Calculated properties

When a substitutional Pd impurity at the Zn site in kesterite-type CZTS (1 in every 4 substituted) is calculated with hybrid DFT (HSE06) (remark: doubtful), the net spin moment of the cell is 0.000 μB.

When a substitutional Nb impurity at the Mg site in Mg2PN3 [Cmc2_1] (1 in every 12 substituted) is calculated with DFT-PBEsol, the net spin moment of the cell is 3 μB.

We ran hybrid DFT (HSE06) on Cu substituting for Zn (site 3 of 4) in Cd4Zn4S7Se [P3m1] (1 in 12) (remark: doubtful) and found that its net spin moment of the cell is 0.000 μB and its largest spin moment on one atom is 0.000 μB.

When a substitutional P impurity at the S site (next to 1 Ga, 1 Mg and 2 Sc) in GaScMgS4 [Imma] (1 in every 16 substituted) is calculated with DFT-PBEsol (remark: doubtful: the moment doesn't fit the electron count, so bands are partly filled on this k-mesh), the net spin moment of the cell is 1.111 μB and the largest spin moment on one atom is 0.394 μB.

We ran DFT-PBEsol on a neutral F vacancy (site 1 of 3) in a sheet of Ge2SnF8 (33-atom host supercell) and found that its net spin moment of the cell is 1 μB and its largest spin moment on one atom is 0.216 μB.

When a substitutional F impurity at the O site (site 7 of 8) in W2CuLaO8 [P-1] (1 in every 16 substituted) is calculated with r2SCAN+rVV10, the net spin moment of the cell is 1 μB and the largest spin moment on one atom is 0.396 μB.

We ran r2SCAN+D4 on a neutral Ba vacancy in CuBa4NaC2O10 [I-42m] (36-atom host supercell) and found that its net spin moment of the cell is 2 μB and its largest spin moment on one atom is 0.496 μB.

We ran hybrid DFT (HSE06) on a neutral I vacancy (next to 6 Sr) in CaSrNI [P-6m2] (32-atom host supercell) (remark: doubtful) and found that its net spin moment of the cell is 0.500 μB and its largest spin moment on one atom is 0.009 μB.

When a neutral Ni-on-Cu antisite defect in CuNi3O [Pm-3m] (40-atom host supercell) is calculated with DFT-PBEsol (remark: doubtful), the net spin moment of the cell is 2.245 μB.

When a substitutional Sb impurity at the Se site (6-fold site) in ZnMnBaSe3 [Cmcm] (1 in every 18 substituted) is calculated with DFT (r2SCAN) (remark: not the ground state), the net spin moment of the cell is 29 μB and the largest spin moment on one atom is 4.598 μB.

We ran DFT (LDA) on a substitutional O impurity at the P site (site 2 of 3) in Al5P3AsSb [R3m] (1 in every 12 substituted) (remark: doubtful) and found that its net spin moment of the cell is 0.329 μB and its largest spin moment on one atom is 0.031 μB.

When a substitutional Pb impurity at the Lu site (7-fold site) in TaLu3O7 [C222_1] (1 in every 12 substituted) is calculated with DFT-PBEsol, the net spin moment of the cell is 1 μB and the largest spin moment on one atom is 0.197 μB.

When a neutral Bi-on-U antisite defect in BiUTe [P4/nmm] (24-atom host supercell) is calculated with N12-SX, the net spin moment of the cell is 17.09 μB and the largest spin moment on one atom is 2.622 μB.

When a substitutional Er impurity at the Mo site in scheelite-type strontium molybdate (1 in every 4 substituted) is calculated with TASK, the net spin moment of the cell is 6 μB and the largest spin moment on one atom is 3.099 μB.

We ran DD-PBE0 on a substitutional Sb impurity at the Se site (site 2 of 5) in ordered CdS0.375Se0.625 [P3m1] (1 in every 15 substituted) (remark: doubtful: the k-mesh, or the interpolation on it, may be too coarse) and found that its net spin moment of the cell is 0.000 μB and its largest spin moment on one atom is 0.000 μB.

We ran DFT-PBEsol on a substitutional Sc impurity at the Ba site (12-fold site) in Nb2Ba2O7 [P2_1] (1 in every 8 substituted) (remark: doubtful: it relaxed to a cell whose proportions differ from the given one's by over 8%) and found that its net spin moment of the cell is 0.333 μB and its largest spin moment on one atom is 0.038 μB.

We ran DFT (r2SCAN) on a substitutional W impurity at the Cr site in Pt9CrTi2 [P4/mmm] (1 in every 4 substituted) (remark: doubtful) and found that its net spin moment of the cell is 11.6 μB.

We ran DFT (r2SCAN) on a neutral O interstitial in Pt3MnO6 [Cmmm] (30-atom host supercell) (remark: not the ground state) and found that its net spin moment of the cell is 14.96 μB and its largest spin moment on one atom is 4.293 μB.

When a substitutional Ti impurity at the Ba site in scheelite-type barium tungstate (1 in every 4 substituted) is calculated with DFT-PBEsol, the net spin moment of the cell is 2 μB.

When a substitutional I impurity at the Se site (site 4 of 6) in TeSe3O [P1] (1 in every 18 substituted) is calculated with DFT-PBEsol (remark: doubtful: it relaxed to a cell whose proportions differ from the given one's by over 8%), the net spin moment of the cell is 0.673 μB and the largest spin moment on one atom is 0.150 μB.

We ran SCAN+rVV10 on a neutral In vacancy in InGaAl2N4 [Amm2] (32-atom cell) and found that its net spin moment of the cell is 3 μB and its largest spin moment on one atom is 0.542 μB.

When a neutral Al-on-As antisite in Al3P2As [P-4m2] (48-atom cell) is calculated with r2SCAN+D3(BJ)-ATM (remark: doubtful: the moment doesn't fit the electron count, so bands are partly filled on this k-mesh), the net spin moment of the cell is 0.667 μB and the largest spin moment on one atom is 0.127 μB.

When a substitutional Si impurity at the B site in MgBa2B2O6 [R-3m] (12.5% Si-doped) is calculated with DFT-PBEsol, the net spin moment of the cell is 0.999 μB and the largest spin moment on one atom is 0.174 μB.

We ran DFT (r2SCAN) on a substitutional Au impurity at the Be site (site 1 of 2) in Be2MgTe3 [Cc] (1 in every 12 substituted) and found that its net spin moment of the cell is 0.985 μB and its largest spin moment on one atom is 0.154 μB.

When a neutral Ca vacancy in BaCaZnS3 [Cmcm] (36-atom cell) is calculated with hybrid DFT (HSE06) (remark: doubtful), the net spin moment of the cell is 2 μB.

We ran r2SCAN+D3(BJ) on Pd substituting for In (site 2 of 2) in γ-InSe [R3m] (1 in 14) and found that its net spin moment of the cell is 1 μB and its largest spin moment on one atom is 0.371 μB.

We ran hybrid DFT (HSE06) on a neutral Cl vacancy in PdFeCl4 [I-4] (24-atom cell) and found that its net spin moment of the cell is 17 μB and its largest spin moment on one atom is 3.577 μB.

We ran DFT-PBEsol on a neutral Cu-on-Sn antisite in CuSnBiSe3 [P21/m] (24-atom cell) (remark: doubtful) and found that its net spin moment of the cell is 0.160 μB and its largest spin moment on one atom is 0.034 μB.

When a substitutional Si impurity at the Li site in cation-ordered rock-salt lithium orthoniobate (1 in every 12 substituted) is calculated with TASK, the net spin moment of the cell is 1 μB and the largest spin moment on one atom is 0.572 μB.

When a neutral Al vacancy in AlGaIn2N4 [Amm2] (32-atom host supercell) is calculated with r2SCAN+D3(BJ)-ATM (remark: doubtful: the cell, or its vacuum, may be too small for this result), the net spin moment of the cell is 1 μB and the largest spin moment on one atom is 0.334 μB.

When a substitutional In impurity at the Cd site (site 3 of 3) in ordered Mg0.25Cd0.75Te [Pm] (1 in every 12 substituted) is calculated with DFT-PBEsol (remark: doubtful), the net spin moment of the cell is 0.487 μB and the largest spin moment on one atom is 0.109 μB.

When a neutral P vacancy (site 1 of 3) in Ga6N2P3As [P3m1] (36-atom host supercell) is calculated with PBEsol+D3(BJ) (remark: doubtful), the net spin moment of the cell is 0.996 μB.